Computed values

## O dangling bond backed by one Al near the amorphous Al$_{2}$O$_{3}$/monolayer MoS$_{2}$ interface, 0.3 Å into the amorphous Al2O3 from interface 2, Fermi level at the VBM of monolayer MoS2, against H2 molecules
HSE06+D3(BJ) results
remark: one site in one model; includes a wider rearrangement of the stack; the carrier is trapped on other atoms nearby; not converged with the cell's size; not checked against measurements
E$_{f}$ from the H-passivated site, q = 0: 2.71 eV

## amorphous HfO$_{2}$ with 6.7 OH per 100 Å² of surface, reaction O-H* + BCl3 → O-BCl2* + HCl, lateral cell area: 1.19 nm²
r2SCAN+rVV10 results
remark: one patch of a glass that a learned potential made; the saddle covers only an earlier part of the step
d$_{TS}$(H–Cl) of the bond formed in the reaction: 2.57 Å
d$_{TS}$(B–O) of the bond formed in the reaction: 1.35 Å
d$_{TS}$(O–H) of the bond cleaved in the reaction: 0.97 Å
d$_{TS}$(B–Cl) of the bond cleaved in the reaction: 2.35 Å
lower bound on the imaginary frequency of the transition state: 139 1/cm

## Ir on Pd's site in free-standing monolayer PdSe2 (pentagonal)
rev-vdW-DF2 results
most stable charge state for E$_{F}$ at midgap: 0.00 e

## gaseous MoCpCl, name: chloro(cyclopentadienyl)molybdenum
ωB97M-V//ωB97X-D3(BJ) results
molybdenum 4d content of the orbital vacated by vertical electron removal: 84 %
carbon 2p content of the orbital vacated by vertical electron removal: 14 %
hole-orbital RMS radius (vertical ionisation): 1.4 Å

## (10$\bar{1}$0) 180° domain wall in wurtzite Al$_{0.833}$Mg$_{0.083}$Ti$_{0.083}$N, zigzag-type IDB*, one random solid-solution snapshot, N = 216 sites
r2SCAN+rVV10 results
remark: not checked against measurements
domain wall energy density: 229 mJ/m²

## amorphous indium gallium zinc oxide with an atomic ratio of In:Ga:Zn = 1:1:2, O atom (bonded to 2 In and 1 Zn; 3.61 Å from the defect) at an O vacancy (charge 0; the missing O was bonded to 1 Ga and 2 Zn; nearest metals Ga at 1.5 Å, Zn at 1.6 Å, Zn at 1.7 Å, Zn at 3.2 Å and Ga at 3.3 Å)
HSE06 on r2SCAN geometries results
remark: such values missed their lab check; a learned potential made the glass
C_Q(¹⁷O): 5.51 MHz

## amorphous SiO2 with 4.1 OH per nm², band of the Si-O stretch of OH bonded to Si (mixed with the motion of the slab's own bonds; the lower in wavenumber of 2 such; one mode per cell) at the reacting site before the step O-H* + SiMe3Cl → O-SiMe2Cl* + CH4, 1.5 nm² cell
DFT (PBEsol) results
remark: such values missed their lab check in r2SCAN+rVV10; one small patch, and a learned potential made the glass; less sure, as it couples to atoms that were held
ν̃_harm: 899 1/cm

## a-ZrO$_{2}$/a-Al$_{2}$O$_{3}$ stack, Zr atom (bonded to 6 O at 2.00 to 2.73 Å; 2.0 Å from the defect's centre; 0.5 Å into the amorphous ZrO2 from the interface) at an O vacancy (charge 0; 0.6 Å into the amorphous ZrO2 from the interface) in a stack
hybrid DFT (HSE06) results
remark: one small model of the interface
ground-state intrinsic atomic orbital charge q$_{IAO}$ of Zr: 1.38 e

## AB-type thermal ALD process for TaSi$_{2}$ on Si-terminated TaSi$_{2}$(10$\bar{1}$2) (A = TaCp(CO)4, B = SiH$_{4}$), doses: 10 Pa for 2 s then 100 Pa for 10 s, with 5 s purges
a mean-field microkinetic model on rev-vdW-DF2 (worse than guessing on published processes) results
remark: this model missed its lab check; the model has no sink for the precursor's carbon, so any that stays limits growth; saturation is unsure, as dense layers rebuild the surface; no growth of TaSi2, with solid SiC favoured; that may be false, as this functional puts deposition too far uphill
net areal density of Si atoms added per cycle at 400 °C: 0.00 atoms/nm²
net areal density of Ta atoms added per cycle at 400 °C: 0.00 atoms/nm²

## 3R-MoS2 [R3m], Cl on S's site, on the 3a site with 3 Mo neighbours at a mean 2.40 Å, with the pure elements as reservoirs
rev-vdW-DF2 with HSE06 band edges results
remark: not checked against measurements
formation energy (E$_{F}$ = E$_{g}$/2): 0.88 eV
stable charge state q at midgap E$_{F}$: 1 e

## gaseous InCl2(OtBu)⁺, doublet, cation of: (tert-butoxo)dichloroindium
ωB97X-D3(BJ) results
remark: the ion is at best metastable
Hirshfeld charge on In: 0.79 e
partial charge per Cl atom (Hirshfeld): -0.12 e
Hirshfeld (stockholder) charge of the t-butoxy moiety: 0.45 e
spin population (Hirshfeld) of the indium atom: 0.01
Hirshfeld spin population on each Cl atom: 0.01
Hirshfeld spin population on the tert-butoxide ligand: 0.98

## Tc + Pt system (two neutral atoms in free space), lowest-energy spin-unrestricted solution found
scalar-relativistic r2SCAN results
S² expectation value at an internuclear distance of 0.4 Å: 3.78
S² expectation value at an internuclear distance of 0.45 Å: 3.75
S² expectation value at an internuclear distance of 0.5 Å: 3.75
S² expectation value at an internuclear distance of 0.6 Å: 3.77
S² expectation value at an internuclear distance of 0.7 Å: 8.76
S² expectation value at an internuclear distance of 0.8 Å: 8.76

## gas-phase reaction InCl2(OtBu) → InCl2(OH) + Me2C=CH2
transition-state theory on r2SCAN-D4//PBE0-D3(BJ) results
remark: not checked against measurements
log10 of the high-pressure-limit rate constant in s⁻¹ at 200 °C: -8.8
log10 of the high-pressure-limit rate constant in s⁻¹ at 300 °C: -4.7
log10 of the high-pressure-limit rate constant in s⁻¹ at 400 °C: -1.9

## clean ruthenium (0001) surface, reaction HfCl4 → HfCl3* + Cl* at a full inhibitor layer of N,N-dimethylaniline (bound by PhNMe2 → C8H10N* + ½ H2; 1.9 per nm²), less one molecule per cell,, cell footprint 1.57 nm², gas pressure set to 10 Pa
transition-state theory on r2SCAN+rVV10 results
remark: not checked against measurements; from a constrained structure, not a true saddle; the product can fall back, so it assumes a further step that takes 1 s; with estimated vibrations
base-10 logarithm of the per-site net rate in s⁻¹ at 150 °C, assuming no competing reactions: -0.7
base-10 logarithm of the per-site net rate in s⁻¹ at 250 °C, assuming no competing reactions: -0.5
base-10 logarithm of the per-site net rate in s⁻¹ at 350 °C, assuming no competing reactions: -0.3

## tetragonal (P42/nmc) HfO2 with Nd on 6.25% of the cation sites and compensating vacancies on 1.56% of the O sites, stress-free, one quasi-random Hf30Nd2O63 cell
DFT (PBEsol) results
remark: not checked against measurements; the tetragonal cell is distorted, and is tetragonal only on average
smallest of the three pseudocubic lattice parameters: 5.099 Å
intermediate edge length of the pseudocubic cell: 5.103 Å
largest pseudocubic lattice parameter: 5.142 Å

## decomposition of surface-bound SiCl$_{2}$OH to surface-bound SiCl$_{2}$ and OH on silicon-terminated tetragonal WSi$_{2}$(112)
harmonic transition-state theory on optB88-vdW//rev-vdW-DF2 results
remark: the same calculation in rev-vdW-DF2 missed its lab check on barriers; no saddle, as the path falls straight to the products
200 °C forward rate constant, log10(k/s⁻¹): 13.0
300 °C forward rate constant, log10(k/s⁻¹): 13.0
400 °C forward rate constant, log10(k/s⁻¹): 13.0
log10 of the reverse rate constant in s⁻¹ at 300 °C, per site at unit coverages: 10.7

## Si(111) terminated with 1 ML H (one per top Si atom) and loaded with 1.7 HCl/nm², reaction HCl(g) → HCl(surface, split or whole), lateral cell area of 1.15 nm²
(RPA+rSE)@PBEsol//r2SCAN+rVV10 results
remark: r2SCAN+rVV10 missed its lab check on metals; a rebuilt layer, which a real surface needn't reach
cumulative average reaction energy up to this coverage, starting from zero: -0.40 eV

## NbAl$_{3}$ [No. 139], substitutional F (F_Nb) in the off-centre configuration, TiAl3 prototype, Pearson symbol tI8
RPBE + defect scattering theory results
remark: not checked against measurements; only the initial slope, as a whole at.% may add far less; may not be converged with the cell's size
average residual resistivity per at.% over crystal directions, dilute limit: 109 μΩ cm per at.%

## layer of CHC adsorbed on the nitrogen-terminated (10$\bar{1}$1) face of epsilon-TaN, simulation cell of 1.12 nm² in the surface plane
rev-vdW-DF2 results
work function Φ at 4.5 nm⁻²: 4.48 eV
Bader net charge per adsorbed species (mean) at 4.5/nm²: -1.03 e
work function Φ at 5.4 nm⁻²: 4.40 eV
Bader net charge per adsorbed species (mean) at 5.4/nm²: -0.84 e
work function Φ at 6.3 nm⁻²: 4.27 eV
Bader net charge per adsorbed species (mean) at 6.3/nm²: -0.71 e

## clean tungsten (110) surface, reaction [C2H5O]* + Mo(PhEt)2 → [C2H5O]Mo(PhEt)* + PhEt (Mo(PhEt)2 = bis(ethylbenzene)molybdenum) at a full inhibitor layer of ethanol (bound by EtOH → C2H5O* + ½ H2; 6.7 per nm²), cell footprint 1.48 nm², gas pressure set to 10 Pa
transition-state theory on r2SCAN+rVV10 results
remark: not checked against measurements; from a constrained structure, not a true saddle; its electronic state is in doubt; with estimated vibrations
log10 of the attempt frequency for reaction from the adsorbed state in s⁻¹ at 250 °C: 11.6
log10 of the rate constant from the adsorbed state in s⁻¹ at 250 °C: -41.5

## monoclinic ZrO$_{2}$ [No. 14], Se$_\text{O}$ center, lowest formation energy configuration for each q
DD-r2SCAN results
remark: not checked against measurements
transition level (+2/0) above E$_{v}$: 2.64 eV
∂(ε(+2/0) − E$_{VBM}$)/∂P: -28 meV/GPa
pressure coefficient of E$_{C}$ − ε(+2/0): 30 meV/GPa

## gaseous TaCl5(thf)⁻, doublet, anion of: pentachloro(tetrahydrofuran)tantalum
ωB97X-D3(BJ) results
maximum Cl-Ta-O angle: 180 °

## NF3 adsorbed on hydroxylated anatase TiO2(001), with 4.7 terminal OH per nm², coverage 0.78 per nm², intact
RPBE-D3//r2SCAN+rVV10 results
remark: not checked against measurements; the real surface's reconstruction is left out; at best metastable, as a reacted form is lower in r2SCAN+rVV10
energy of adsorption, negative when adsorption is favorable: -0.16 eV

## gas-phase reaction Si(CH3)3(NHSi(CH3)3) + SiH(OSiH3)3 → Si(CH3)3(Si(OSiH3)3) + Si(CH3)3(NH2), second reactant: a molecular model of a hydride; surface modeled: silica
ωB97X-D3(BJ) results
Si-Si distance (new bond in the first product): 2.32 Å
Si-Si Mayer bond order (new bond in the first product): 0.89
partial charge on the reaction-site silicon of the first product (Hirshfeld): 0.30 e
interatomic distance R(H-N) of the newly created bond in the second product: 1.01 Å
H-N Mayer BO (bond formed, product 2): 0.95